Calculated properties

crystal  symmetry  system  functional  remark  shortest Fe–O separation, defect charge +3 [Å]  Fe dopant offset from the lattice site at q = +3 [Å]  shortest Fe–O separation, defect charge +1 [Å]  Fe dopant offset from the lattice site at q = +1 [Å]  shortest Fe–O separation, defect charge 0 [Å]  Fe dopant offset from the lattice site at q = 0 [Å]
Cu2O  Pn-3m, cubic  Fe_Cu defect  DD-RSH-CAM  this charge state isn't settled  1.87  0.05  1.87  0.00  1.88  0.00